DFT results

the [SiCl(CH3)3···cyclo-(OSiH2OSiH2OSiH2)]‡ transition state on the gas-phase pathway to Si(CH3)3(OSiH2OSiH2OSiH2Cl) (singlet path; second reactant: a molecular model of a siloxane ring of three Si; surface modeled: silica) was studied in ωB97X-D3(BJ), where its Si-Cl distance (breaking bond) equals 2.41 Å, its Si-Cl Mayer bond order (breaking bond) equals 0.62, its Si-O distance (breaking bond) equals 1.73 Å, its Si-O Mayer bond order (breaking bond) equals 0.80, its Si-O distance (forming bond) equals 2.00 Å and its Si-O Mayer bond order (forming bond) equals 0.47.

the gas-phase reaction SiCl3(CH2CH2CH3) + cyclo[OSiH2OSiH2] → SiCl2(CH2CH2CH3)(OSiH2OSiH2Cl) (second reactant: a molecular model of a siloxane ring of two Si; surface modeled: silica) was studied in ωB97X-D3(BJ), where its Si-Cl distance (reacting bond in the first reactant) equals 2.04 Å, its Si-Cl Mayer bond order (reacting bond in the first reactant) equals 1.20, its Hirshfeld charge on the Si in the first reactant equals 0.36 e, its Si-O distance (reacting bond in the second reactant) equals 1.68 Å, its Si-O Mayer bond order (reacting bond in the second reactant) equals 1.06 and its Hirshfeld charge on the Si at the reaction site in the second reactant equals 0.5 e.

Within ωB97X-D3(BJ), the transition state of the gas-phase reaction SiCl3(CH2CH2CH3) + cyclo[NHSiH2NHSiH2] → SiCl2(CH2CH2CH3)(NHSiH2NHSiH2Cl) (singlet path; second reactant: a molecular model of a silazane ring of two Si; surface modeled: silicon nitride) is found to have a Si-Cl distance (breaking bond) of 2.43 Å, a Si-Cl Mayer bond order (breaking bond) of 0.60, a Si-N distance (breaking bond) of 1.86 Å, a Si-N Mayer bond order (breaking bond) of 0.78, a Si-N distance (forming bond) of 1.82 Å and a Si-N Mayer bond order (forming bond) of 0.89.

the transition state of the gas-phase reaction RuO4 + SiCl(OSiH3)3 → RuO3(OSi(OSiH3)3)Cl (singlet path; second reactant: a molecular model of a chloride; surface modeled: silica) was studied in ωB97X-D3(BJ), where its Si-Cl distance (breaking bond) equals 2.38 Å, its Si-Cl Mayer bond order (breaking bond) equals 0.59, its Ru-Cl distance (forming bond) equals 2.75 Å, its Ru-Cl Mayer bond order (forming bond) equals 0.44, its Si-O distance (forming bond) equals 1.87 Å and its Si-O Mayer bond order (forming bond) equals 0.62.

Within ωB97X-D3(BJ), the gas-phase reaction SiCl3(CH2CH2CH3) + Si(OH)(NH2)3 → Si(NH2)3(OSiCl2(CH2CH2CH3)) + HCl (second reactant: a molecular model of a silanol on nitride; surface modeled: silicon nitride) is found to have a Si-Cl distance (reacting bond in the first reactant) of 2.04 Å, a Si-Cl Mayer bond order (reacting bond in the first reactant) of 1.20, a Hirshfeld charge on the Si in the first reactant of 0.36 e, a H-O distance (reacting bond in the second reactant) of 0.96 Å and a H-O Mayer bond order (reacting bond in the second reactant) of 0.94.

the oxidative addition reaction Ir(acac)(g) + SiH2Cl2(g) → Ir(SiH2Cl)(acac)Cl(g) (acac: acetylacetonate) was studied in ωB97X-D3(BJ), where its Si-Cl distance (broken bond, in the product) equals 3.15 Å, its Si-Cl Mayer bond order (broken bond, in the product) equals 0.10, its Ir-Si distance (new bond in the product) equals 2.26 Å, its Ir-Si Mayer bond order (new bond in the product) equals 1.13, its Ir-Cl distance (new bond in the product) equals 2.27 Å and its Ir-Cl Mayer bond order (new bond in the product) equals 0.91.

Within ωB97X-D3(BJ), the gas-phase SiH2Cl2 + AlI3 ligand-exchange product complex before dissociation into SiH2ClI and AlClI2 (S = 0) is found to have a Si-Cl distance (bond that the reaction breaks) of 3.34 Å, a Si-Cl Mayer bond order (bond that the reaction breaks) of 0.07, a Al-I distance (bond that the reaction breaks) of 2.73 Å, a Al-I Mayer bond order (bond that the reaction breaks) of 0.51, a Si-I distance (bond that the reaction forms) of 2.47 Å and a Si-I Mayer bond order (bond that the reaction forms) of 1.00.

Within ωB97X-D3(BJ), the transition state of the gas-phase silylation RhCl(CO)2 + Si2Cl6 → Rh(SiCl3)(CO)2 + SiCl4 (singlet path, step 2 of 2) is found to have a Si-Cl distance (bond that the reaction forms) of 2.13 Å and a Si-Cl Mayer bond order (bond that the reaction forms) of 0.91.